First-principles data

According to DFT-r2SCAN, SrCo3O6 (Cmcm) (remark: the magnetic order is undecided) has a net magnetization of 0.00 μ_B/atom.

According to DFT-r2SCAN, orthorhombic Sc$_4$SiS$_2$ (Cmcm, No. 63) has an atomic volume of 19.3 Å³/atom.

At the r2SCAN+U level, monoclinic MnCaSi$_2$O$_6$ (C2/c, No. 15) shows a largest local moment of 4.22 μ_B, a magnetisation μ$_{0M}$ of 0.00 T and an energy by which FM order is favored over the best competing order of -9 meV per magnetic atom.

According to DFT-r2SCAN, Hf2TiO6 (Pbcn) has a net magnetization of 0.00 μ_B/atom.

According to optB86b-vdW, Cs3Au (C2/m) has an atomic volume of 71.0 Å³/atom.

According to DFT-HSE06, hexagonal CuY$_3$GeSe$_7$ (P6$_3$, No. 173) has a computed lowest direct bandgap of 2.06 eV.

According to r2SCAN+rVV10, orthorhombic RhTiAs (Pnma, No. 62) has a formation energy per atom of -0.99 eV/atom.

According to r2SCAN+rVV10, hexagonal CaP (P$\bar{6}$2m, No. 189) has a formation energy per atom of -1.29 eV/atom.

At the DFT-r2SCAN level, monoclinic ZrCaSi$_2$O$_7$ (C2, No. 5) shows a density ρ of 3.64 g/cm3, an E$_{hull}$ (compound itself excluded from the hull) of 9 meV per atom and a cohesive energy (E$_{coh}$) of 6.69 eV/atom. Experiment gives it a density of 3.62 g/cm³ (gittinsite, calculated from X-ray cell).

According to r2SCAN+rVV10, a (0 0 1)-oriented surface of monoclinic SrBaSiO$_4$ (P2$_1$/m, No. 11) has a surface energy γ of 0.81 J/m2.

According to DFT-HSE06, monoclinic Ga$_8$O$_{18}$B$_4$ (Cm, No. 8) has a computed band gap of 4.82 eV. In the lab, Ga8O18B4 (C2/m) shows a band gap of 4.46 eV (powder, sol-gel synthesis).

At the DFT-r2SCAN level, anti-bixbyite Mg$_3$N$_2$ shows a bulk elastic modulus of 119 GPa.

At the revTPSS level, monoclinic ordered FeGa$_{0.25}$Al$_{0.75}$ (P2/m, No. 10) shows a density ρ of 6.64 g/cm3 and a Fermi-level density of states of 0.58 per eV per atom.

At the DFT-HSE06 level, monoclinic Sn$_2$Mg$_2$As$_3$P (C2, No. 5) shows a computed lowest direct bandgap of 1.49 eV and a computed band gap with SOC of 1.42 eV.

According to DFT-r2SCAN, monoclinic Hg$_2$Ge$_2$AsP$_3$ (C2, No. 5) has a density ρ of 6.42 g/cm3, an E$_{hull}$ (compound itself excluded from the hull) of 22 meV per atom and a cohesive energy (E$_{coh}$) of 2.72 eV/atom.

According to r2SCAN+rVV10, a (1 $\bar{1}$ 0)-oriented surface of triclinic C$_{13}$H$_7$NF$_4$ (P$\bar{1}$, No. 2) has a surface energy γ of 0.14 J/m2.

At the DFT-r2SCAN level, tetragonal ZrGaN$_2$ (P4/mmm, No. 123) shows a formation energy per atom of -0.87 eV/atom.

At the DFT-r2SCAN level, orthorhombic CrIn$_2$S$_4$ (Imma, No. 74) shows an atomic volume of 21.8 Å³/atom.

At the DFT-r2SCAN level, orthorhombic CaN$_6$ (Fddd, No. 70) shows an atomic volume of 13.2 Å³/atom.

According to DFT-r2SCAN, rhombohedral AcSr$_4$ (R$\bar{3}$m, No. 166) has an atomic volume of 54.5 Å³/atom.

At the DFT-HSE06 level, Ca5Re2N6 (C2/c) shows a computed band gap of 1.02 eV.

According to r2SCAN+U+rVV10, monoclinic Co(NO$_3$)$_2$·2H$_2$O (P2$_1$/c, No. 14) has a density ρ of 2.60 g/cm3 and an E$_{hull}$ (compound itself excluded from the hull) of -17 meV per atom.

According to DFT-r2SCAN, a (2 1 1)-oriented surface of ye'elimite (Ca$_4$Al$_6$O$_{16}$S) (I$\bar{4}$3m, No. 217) (remark: may be polar) has a surface energy γ of 1.52 J/m2.

At the DFT-HSE06 level, SrCu2O2 (I41/amd) shows a computed lowest direct bandgap of 3.19 eV and a computed band gap with SOC of 3.14 eV. Experimentally, SrCu2O2 (I41/amd) has a band gap of 3.2 eV (p-type).